DFT results

| Crystal | Symmetry | Case | Method | Remark | Result |
|---|---|---|---|---|---|
| RuN₃O₃Br | P6₃mc | - | HISS | - | computed electronic band gap 2.53 eV |
| SnLaCuAsP | Cm | - | PET-OMAD-S (machine-learned potential) | - | V/N 22.7 Å³/atom |
| TiMnRh2 | P4/mmm | - | RPA@PBEsol | not the ground state; doubtful: it includes the strain energy of another functional's geometry | ΔE_f -0.62 eV atom⁻¹ |
| Sb₄TeSe₃Cl₄ | P3m1 | (0001) plane strained biaxially by -2.4%, remaining dimensions unchanged | rVV10 | - | computed electronic band gap 0.73 eV |
| CaCN₂ | I4̄2d | - | DFT-PBEsol | - | computed minimum direct energy gap 3.641 eV |
| Cu₃AuSn₆ | R3̄m | -1% [0001] uniaxial strain | DFT-r2SCAN | - | mean transverse normal strain 0.353 % |
| V2ReS4Se2 | P3m1 | - | rVV10 | - | computed electronic band gap 0.00 eV |
| Rh₂Ga₂Ge | P3̄m1 | - | MACE-MPA-0 (machine-learned potential) | - | V/N 16.1 Å³/atom |
| AlSeF | C2/m | - | r2SCAN+D3(BJ) | doubtful: two programs disagree under rev-vdW-DF2 | a 12.66 angstrom |
| ordered Zr₀.₅Ti₀.₅SeHBr | R3m | (0001) plane strained biaxially by -2.25%, remaining dimensions unchanged | GW (G0W0 from r2SCAN) | - | computed electronic band gap 2.37 eV |
| NbWMo₂ | Fm3̄m | - | DFT-PBEsol | without LO-TO splitting | ω_max(Γ) 251 1/cm |
| ordered Cs₀.₅Rb₀.₅MgSb₀.₇₅As₀.₂₅ | I4mm | cell parameters taken from Cs₂K₂Mg₄Sb₃As | SCAN | - | hole effective mass m_h* harmonically averaged over directions 0.542 mₑ |
| Pt₂NiAg₃ | C2/m | - | DFT-PBEsol | - | V/N 14.9 Å³/atom |
| Pd₂Si₃ | P6₃/mmc | - | WC | - | computed electronic band gap 0.00 eV |
| SrPdPO₆ | P312 | - | SevenNet-0 (machine-learned potential) | - | elastic stiffness c44 34.06 GPa; isotropic Poisson ratio (VRH) 0.333; polycrystalline longitudinal sound velocity 5.705 km/s; v_t (polycrystal) 2.853 km/s; elastic Debye temperature θ_D 406.7 K |
| K₂CaBr₄ | I4/mmm | - | DD-PBE0 | - | computed electronic band gap 6.72 eV |